Computed values

Task: estimate the optB88-vdW//rev-vdW-DF2 result for HCOOH* → COOH* + H* on Mo(110) precovered with 5.3 Cl/nm² (1.12 nm² cell) (remark: the same calculation in rev-vdW-DF2 missed its lab check on clean surfaces' barriers; the barrier may be too high, as the path starts above the reactants' lowest state; the layer rearranges into a higher form than its reference, and a lower one may exist).
Answer: reverse activation energy relative to the separately adsorbed products 0.88 eV and ΔE_a,app (covered − clean), with gas-phase reference states 0.59 eV

Task: estimate the optB88-vdW//rev-vdW-DF2 result for the reaction H2* → 2 H* on Ru(0001) precovered with 1.9 dmpd per nm² (1.59 nm² cell, dmpd: 2,4-dimethylpentadienyl) (remark: the same calculation in rev-vdW-DF2 missed its lab check on clean surfaces' barriers).
Answer: reverse activation energy relative to the separately adsorbed products 0.67 eV and E_TS relative to the gas-phase reactant -0.17 eV

Task: estimate the RPBE//rev-vdW-DF2 result for the reaction CNH* → NH* + C* on Rh(111) precovered with 4.0 C per nm² (1.01 nm² cell) (remark: the layer rearranges into a higher form than its reference, and a lower one may exist; the barrier may be too high, as the path starts above the reactants' lowest state).
Answer: reverse activation energy relative to the separately adsorbed products 1.59 eV

Task: estimate the r²SCAN+rVV10//rev-vdW-DF2 result for MoOCl₄* dissociation into MoOCl₃* and Cl* on the Si-terminated (112) surface of tetragonal MoSi₂ with 12.1 preadsorbed O atoms per nm² (1.24 nm² cell) (remark: the same calculation in rev-vdW-DF2 missed its lab check on clean surfaces' barriers; the surface itself rearranges; it may split as it lands; the layer has a lower arrangement that the search missed; may include a further rebuilding of the surface; the products may have a lower form, or attract; the top lies below the separated reactants or products).
Answer: reverse activation energy relative to the separately adsorbed products -0.54 eV